According to hybrid DFT (HSE06), a nearest-neighbor Cd_Ga–Mg_Ga pair in Ga1 P1 has a (1-/0) acceptor level above the valence band of 0.07 eV, a (1-/0) acceptor level below the conduction band of 2.16 eV, a (2-/1-) double acceptor level above the valence band of 0.48 eV and a (2-/1-) double acceptor level below the conduction band of 1.76 eV. At the r²SCAN+rVV10 with HSE06 band edges level, Ba_Y in Ag1 Ba1 Se3 Y1 (Cmcm) shows a (1-/0) acceptor level above the valence band of 0.03 eV and a (1-/0) acceptor level below the conduction band of 2.04 eV. According to DFT (r2SCAN), a nearest-neighbor N_O–V_O pair in monoclinic HfO2 has a (3+/4+) transition level above the valence band of 0.51 eV, a (1+/3+) transition level above the valence band of 0.48 eV, a (0/1+) donor level above the valence band of 3.26 eV, a (1-/0) acceptor level above the valence band of 3.68 eV and a (2-/1-) double acceptor level above the valence band of 4.74 eV. According to DD-RSH-CAM, Si_Al in Al1 O3 Y1 (Pnma) has a (3-/1+) transition level above the valence band of 7.44 eV and a (3-/1+) transition level below the conduction band of 1.50 eV.